Calculated properties

Within HSE06 on r2SCAN geometries, an O atom (bonded to 1 In and 3 Zn; 3.15 Å from the defect) at an O vacancy holding one H (charge +1; as H on metal; the missing O was bonded to 1 In and 3 Zn; nearest metals Zn at 1.9 Å, Zn at 1.9 Å, In at 2.4 Å, Zn at 2.8 Å and In at 3.0 Å) in a-In-Zn-O (cation ratio In:Zn = 1:2) (remark: such values missed their lab check; a learned potential made the glass; includes a lasting rearrangement of the glass) is found to have a quadrupole coupling C_Q of ¹⁷O of 2.92 MHz.
Within r²SCAN, an O atom (bonded to 4 In; 3.25 Å from the defect) at interstitial H (charge -1; as a hydroxyl; nearest metals Zn at 2.5 Å, Zn at 2.7 Å, In at 2.8 Å, In at 2.8 Å and In at 2.9 Å) in amorphous In-Zn oxide (In:Zn = 5:1) (remark: such values missed their lab check; a learned potential made the glass; it may ionize in a larger cell; metals trap two of the electrons, and in HSE06 such forms are almost never as stable as charge +1) is found to have a quadrupole coupling C_Q of ¹⁷O of 2.49 MHz and a field-gradient asymmetry η of 0.34.
An O atom (bonded to 1 Ga and 3 Zn; 3.40 Å from the defect) at an O vacancy holding one H (charge -1; as H on metal; the missing O was bonded to 1 Ga and 2 Zn; nearest metals Ga at 1.8 Å, Zn at 1.9 Å, Zn at 2.5 Å, Ga at 2.9 Å and Zn at 3.4 Å) in In-Ga-Zn oxide (amorphous, 1:3:6 metal atomic ratio) was studied in HSE06 on r2SCAN geometries (remark: such values missed their lab check; a learned potential made the glass; it may ionize in a larger cell; metals trap two of the electrons, and in HSE06 such forms are almost never as stable as charge +1), where its quadrupole coupling C_Q of ¹⁷O equals 5.78 MHz.
An O atom (bonded to 1 In and 2 Ga; 3.20 Å from the defect) at interstitial H (charge -1; as a hydroxyl; nearest metals Ga at 2.4 Å, In at 2.4 Å, Ga at 2.5 Å, Zn at 2.6 Å and Ga at 2.7 Å) in In-Ga-Zn oxide (amorphous, 1:4:1 metal atomic ratio) was studied in HSE06 on r2SCAN geometries (remark: such values missed their lab check; a learned potential made the glass; metals trap two of the electrons, and in HSE06 such forms are almost never as stable as charge +1), where its quadrupole coupling C_Q of ¹⁷O equals 6.60 MHz.
Within LAK on r2SCAN geometries, an O atom (bonded to 1 In and 3 Zn; 2.84 Å from the defect) at an O vacancy holding two H (charge 0; as two H on metals; the missing O was bonded to 4 Zn; nearest metals Zn at 1.9 Å, Zn at 1.9 Å, Zn at 1.9 Å, Zn at 2.2 Å and Ga at 3.5 Å) in In-Ga-Zn oxide (amorphous, 5:1:6 metal atomic ratio) (remark: such values missed their lab check; a learned potential made the glass) is found to have a quadrupole coupling C_Q of ¹⁷O of 1.95 MHz.
Within HSE06 on r2SCAN geometries, an O atom (bonded to 1 Ga and 2 Zn; 3.61 Å from the defect) at interstitial H (charge +1; as a hydroxyl; nearest metals Zn at 2.4 Å, In at 2.5 Å, Zn at 2.5 Å, In at 2.6 Å and Zn at 2.7 Å) in In-Ga-Zn oxide (amorphous, 1:1:4 metal atomic ratio) (remark: such values missed their lab check; a learned potential made the glass; includes a lasting rearrangement of the glass) is found to have a quadrupole coupling C_Q of ¹⁷O of 4.18 MHz.
Within HSE06 on r2SCAN geometries, an O atom (bonded to 1 In and 3 Zn; 2.91 Å from the defect) at interstitial H (charge +1; as a hydroxyl; nearest metals Zn at 2.4 Å, Zn at 2.5 Å, Zn at 2.5 Å, Zn at 2.6 Å and In at 2.7 Å) in a-In-Zn-O (cation ratio In:Zn = 1:5) (remark: such values missed their lab check; a learned potential made the glass) is found to have a quadrupole coupling C_Q of ¹⁷O of -1.94 MHz.
Within r²SCAN, an O atom (bonded to 1 In and 2 Ga; 2.76 Å from the defect) at an O vacancy (charge 0; the missing O was bonded to 3 Ga; nearest metals Ga at 1.6 Å, Ga at 2.5 Å, Zn at 2.6 Å, Ga at 2.6 Å and Ga at 3.3 Å) in amorphous In-Ga-Zn oxide (In:Ga:Zn = 1:3:2) (remark: such values missed their lab check; a learned potential made the glass) is found to have a quadrupole coupling C_Q of ¹⁷O of 4.57 MHz and a field-gradient asymmetry η of 0.65.
An O atom (bonded to 2 In, 1 Ga and 1 Zn; 3.59 Å from the defect) (the lower in coupling of 2 such) at an O vacancy holding two H (charge +2; as one H on metal and a hydroxyl; the missing O was bonded to 1 In and 2 Ga; nearest metals Ga at 1.9 Å, In at 2.1 Å, Ga at 2.5 Å, In at 3.1 Å and Ga at 3.5 Å) in amorphous In-Ga-Zn oxide (In:Ga:Zn = 2:3:1) was studied in HSE06 on r2SCAN geometries (remark: such values missed their lab check; a learned potential made the glass), where its quadrupole coupling C_Q of ¹⁷O equals -2.95 MHz.
Within HSE06 on r2SCAN geometries, an O atom (bonded to 4 In; 2.58 Å from the defect) at an O vacancy holding one H (charge +1; as H on metal; the missing O was bonded to 2 In, 1 Ga and 1 Zn; nearest metals Ga at 1.7 Å, In at 2.2 Å, In at 2.3 Å, Zn at 2.7 Å and Ga at 3.2 Å) in In-Ga-Zn oxide (amorphous, 3:1:1 metal atomic ratio) (remark: such values missed their lab check; a learned potential made the glass; includes a lasting rearrangement of the glass) is found to have a quadrupole coupling C_Q of ¹⁷O of -3.12 MHz.
Within HSE06 on r2SCAN geometries, an O atom (bonded to 2 In and 1 Ga; 3.87 Å from the defect) at an O vacancy (charge 0; the missing O was bonded to 3 Ga; nearest metals Ga at 1.6 Å, Ga at 2.0 Å, Ga at 2.1 Å, In at 3.3 Å and Ga at 3.4 Å) in amorphous In-Ga oxide (In:Ga = 1:2) (remark: such values missed their lab check; a learned potential made the glass; includes a lasting rearrangement of the glass; the sign means little, as η is near 1) is found to have a quadrupole coupling C_Q of ¹⁷O of 4.18 MHz.
Within r²SCAN, an O atom (bonded to 2 In and 1 Ga; 3.37 Å from the defect) at an O vacancy holding one H (charge +1; as H on metal; the missing O was bonded to 4 In; nearest metals In at 2.2 Å, In at 2.2 Å, In at 2.5 Å, In at 2.6 Å and Ga at 3.6 Å) in a-In-Ga-O (cation ratio In:Ga = 2:1) (remark: such values missed their lab check; a learned potential made the glass) is found to have a quadrupole coupling C_Q of ¹⁷O of 5.23 MHz and a field-gradient asymmetry η of 0.32.
Within r2SCAN with semicore states, an O atom (bonded to 1 Ga and 3 Zn at 1.82 to 2.06 Å) in amorphous Ga-Zn oxide (Ga:Zn = 1:1) (defect-free, quenched sample 8) (remark: such values missed their lab check; a learned potential made the glass) is found to have a quadrupole coupling C_Q of ¹⁷O of -3.26 MHz.
Within LAK on r2SCAN geometries, an O atom (bonded to 2 In and 1 Ga; 2.82 Å from the defect) at an O vacancy holding one H (charge -1; as H on metal; the missing O was bonded to 3 Ga; nearest metals Ga at 1.7 Å, Ga at 2.0 Å, Ga at 2.2 Å, Ga at 3.0 Å and Zn at 3.3 Å) in a-InGaZnO4 model prepared by cooling at 3 K/ps (remark: such values missed their lab check; a learned potential made the glass; metals trap two of the electrons, and in HSE06 such forms are almost never as stable as charge +1) is found to have a quadrupole coupling C_Q of ¹⁷O of -4.11 MHz.
Within r²SCAN, an O atom (bonded to 1 In and 2 Ga; to 2 In and 2 Ga without the defect; 2.91 Å from the defect) at interstitial H (charge -1; as a hydroxyl; nearest metals Ga at 2.3 Å, Ga at 2.6 Å, In at 2.6 Å, Ga at 2.6 Å and In at 2.7 Å) in a-In-Ga-O (cation ratio In:Ga = 1:1) (remark: such values missed their lab check; a learned potential made the glass; metals trap two of the electrons, and in HSE06 such forms are almost never as stable as charge +1; includes a lasting rearrangement of the glass) is found to have a quadrupole coupling C_Q of ¹⁷O of 5.25 MHz and a field-gradient asymmetry η of 0.49.
Within r²SCAN, an O atom (bonded to 2 In and 2 Zn; 2.05 Å from the defect) at interstitial H (charge -1; as a hydroxyl; nearest metals Zn at 2.3 Å, Zn at 2.4 Å, Zn at 2.7 Å, In at 2.7 Å and In at 3.0 Å) in a-In-Zn-O (cation ratio In:Zn = 2:1) (remark: such values missed their lab check; a learned potential made the glass; it may ionize in a larger cell; metals trap two of the electrons, and in HSE06 such forms are almost never as stable as charge +1; the sign means little, as η is near 1) is found to have a quadrupole coupling C_Q of ¹⁷O of -2.00 MHz and a field-gradient asymmetry η of 0.92.
An O atom (bonded to 1 In and 3 Ga; 2.81 Å from the defect) at an O vacancy with one H 2.2 Å away (charge -1; as H on metal; the missing O was bonded to 3 Ga; the metals nearest to the vacant site are Ga at 1.5 Å, Ga at 1.6 Å, Ga at 2.2 Å, In at 3.2 Å and Ga at 3.4 Å) in a-In-Ga-O (cation ratio In:Ga = 1:5) was studied in LAK on r2SCAN geometries (remark: such values missed their lab check; a learned potential made the glass; metals trap two of the electrons, and in HSE06 such forms are almost never as stable as charge +1), where its quadrupole coupling C_Q of ¹⁷O equals -0.79 MHz.
An O atom (bonded to 3 Ga; 2.43 Å from the defect) at an O vacancy holding one H (charge +1; as H on metal; the missing O was bonded to 3 Ga; nearest metals Ga at 1.8 Å, Ga at 1.8 Å, Ga at 2.0 Å, Zn at 2.9 Å and Ga at 3.0 Å) in a-Ga-Zn-O (cation ratio Ga:Zn = 5:1) was studied in r²SCAN (remark: such values missed their lab check; a learned potential made the glass), where its quadrupole coupling C_Q of ¹⁷O equals 4.60 MHz and its field-gradient asymmetry η equals 0.37.
Within HSE06 on r2SCAN geometries, an O atom (bonded to 1 In, 1 Ga and 1 Zn; 2.67 Å from the defect) at interstitial H (charge -1; as a hydroxyl; nearest metals Ga at 2.4 Å, In at 2.5 Å, Ga at 2.7 Å, Zn at 2.7 Å and In at 2.7 Å) in amorphous In-Ga-Zn oxide (In:Ga:Zn = 2:1:1) (remark: such values missed their lab check; a learned potential made the glass; metals trap two of the electrons, and in HSE06 such forms are almost never as stable as charge +1; includes a lasting rearrangement of the glass) is found to have a quadrupole coupling C_Q of ¹⁷O of 5.66 MHz.
Within LAK on r2SCAN geometries, an O atom (bonded to 4 Zn at 1.93 to 2.04 Å) in a-Ga-Zn-O (cation ratio Ga:Zn = 1:5) (pristine structure from quench run 5) (remark: such values missed their lab check; a learned potential made the glass) is found to have a quadrupole coupling C_Q of ¹⁷O of 1.60 MHz.
Within HSE06 on r2SCAN geometries, an O atom (bonded to 2 In and 1 Zn; 2.64 Å from the defect) at an O vacancy holding two H (charge 0; as two H on metals; the missing O was bonded to 3 In and 1 Zn; nearest metals In at 1.7 Å, Zn at 2.3 Å, In at 2.4 Å, In at 2.7 Å and In at 3.6 Å) in a-In-Zn-O (cation ratio In:Zn = 1:3) (remark: such values missed their lab check; a learned potential made the glass) is found to have a quadrupole coupling C_Q of ¹⁷O of -3.04 MHz.
An O atom (bonded to 3 Ga; 2.70 Å from the defect) at an O vacancy (charge 0; the missing O was bonded to 3 Ga; nearest metals Ga at 1.4 Å, Ga at 1.7 Å, Ga at 2.3 Å, Ga at 3.3 Å and Ga at 3.4 Å) in Ga2O3 with an amorphous structure was studied in r²SCAN (remark: such values missed their lab check; a learned potential made the glass; includes a lasting rearrangement of the glass), where its quadrupole coupling C_Q of ¹⁷O equals 6.59 MHz and its field-gradient asymmetry η equals 0.38.
Within LAK on r2SCAN geometries, an O atom (bonded to 2 Ga and 1 Zn; 2.86 Å from the defect) at an O vacancy with one H 2.9 Å away (charge -1; as H on metal; the missing O was bonded to 1 In, 1 Ga and 2 Zn; the metals nearest to the vacant site are Ga at 1.7 Å, In at 1.9 Å, Zn at 2.2 Å, Zn at 2.3 Å and In at 3.6 Å) in In-Ga-Zn oxide (amorphous, 3:2:1 metal atomic ratio) (remark: such values missed their lab check; a learned potential made the glass; it may ionize in a larger cell; metals trap two of the electrons, and in HSE06 such forms are almost never as stable as charge +1) is found to have a quadrupole coupling C_Q of ¹⁷O of 4.70 MHz.
Within r²SCAN, an O atom (bonded to 2 Ga and 1 Zn; 2.78 Å from the defect) at an O vacancy holding one H (charge +1; as H on metal; the missing O was bonded to 1 Ga and 3 Zn; nearest metals Zn at 1.8 Å, Zn at 1.9 Å, Zn at 2.8 Å, Ga at 3.0 Å and Zn at 3.2 Å) in a-Ga-Zn-O (cation ratio Ga:Zn = 1:2) (remark: such values missed their lab check; a learned potential made the glass; includes a lasting rearrangement of the glass) is found to have a quadrupole coupling C_Q of ¹⁷O of 5.24 MHz and a field-gradient asymmetry η of 0.84.
An O atom (bonded to 2 Ga and 1 Zn; to 3 Ga without the defect; 2.54 Å from the defect) at interstitial H (charge +1; as a hydroxyl; nearest metals Ga at 2.4 Å, Zn at 2.5 Å, Zn at 2.6 Å, Ga at 2.7 Å and Ga at 3.0 Å) in amorphous Ga-Zn oxide (Ga:Zn = 2:1) was studied in r²SCAN (remark: such values missed their lab check; a learned potential made the glass; includes a lasting rearrangement of the glass), where its quadrupole coupling C_Q of ¹⁷O equals 5.20 MHz and its field-gradient asymmetry η equals 0.87.
Within LAK on r2SCAN geometries, an O atom (bonded to 2 In, 1 Ga and 1 Zn; to 1 In, 1 Ga and 2 Zn without the defect; 1.74 Å from the defect) at an O vacancy holding one H (charge +1; as H on metal; the missing O was bonded to 2 In and 2 Zn; nearest metals In at 1.9 Å, Zn at 2.0 Å, Zn at 2.4 Å, In at 2.6 Å and Ga at 3.5 Å) in In-Ga-Zn oxide (amorphous, 5:1:3 metal atomic ratio) (remark: such values missed their lab check; a learned potential made the glass; the sign means little, as η is near 1) is found to have a quadrupole coupling C_Q of ¹⁷O of 2.30 MHz.
An O atom (bonded to 1 Ga and 2 Zn; 3.32 Å from the defect) at an O vacancy holding two H (charge 0; as two H on metals; the missing O was bonded to 2 Ga and 1 Zn; nearest metals Zn at 1.7 Å, Ga at 1.9 Å, Ga at 2.1 Å, Ga at 3.1 Å and Zn at 3.3 Å) in In-Ga-Zn oxide (amorphous, 1:2:1 metal atomic ratio) was studied in HSE06 on r2SCAN geometries (remark: such values missed their lab check; a learned potential made the glass), where its quadrupole coupling C_Q of ¹⁷O equals 5.13 MHz.
Within r2SCAN with semicore states, an O atom (bonded to 4 In at 2.15 to 2.28 Å) in amorphous In-Ga-Zn oxide (In:Ga:Zn = 4:1:1) (defect-free, quenched sample 6) (remark: such values missed their lab check; a learned potential made the glass) is found to have a quadrupole coupling C_Q of ¹⁷O of -4.33 MHz.
Within LAK on r2SCAN geometries, an O atom (bonded to 3 In and 1 Zn; 3.21 Å from the defect) at an O vacancy holding one H (charge -1; as H on metal; the missing O was bonded to 2 In, 1 Ga and 1 Zn; nearest metals In at 2.0 Å, In at 2.2 Å, Zn at 2.5 Å, Ga at 3.0 Å and Zn at 3.1 Å) in In-Ga-Zn oxide (amorphous, 2:1:3 metal atomic ratio) (remark: such values missed their lab check; a learned potential made the glass; metals trap two of the electrons, and in HSE06 such forms are almost never as stable as charge +1) is found to have a quadrupole coupling C_Q of ¹⁷O of 2.56 MHz.
Within LAK on r2SCAN geometries, an O atom (bonded to 4 In; 3.71 Å from the defect) at interstitial H (charge -1; as a hydroxyl; nearest metals In at 2.6 Å, In at 2.7 Å, In at 2.7 Å, In at 2.9 Å and In at 2.9 Å) in In2O3 with an amorphous structure (remark: such values missed their lab check; a learned potential made the glass; metals trap two of the electrons, and in HSE06 such forms are almost never as stable as charge +1; includes a lasting rearrangement of the glass) is found to have a quadrupole coupling C_Q of ¹⁷O of -1.31 MHz.
An O atom (bonded to 2 In and 1 Zn; 3.18 Å from the defect) at interstitial H (charge +1; as a hydroxyl; nearest metals In at 2.6 Å, Zn at 2.6 Å, In at 2.6 Å, In at 2.7 Å and In at 3.2 Å) in a-In-Zn-O (cation ratio In:Zn = 1:1) was studied in LAK on r2SCAN geometries (remark: such values missed their lab check; a learned potential made the glass), where its quadrupole coupling C_Q of ¹⁷O equals 4.75 MHz.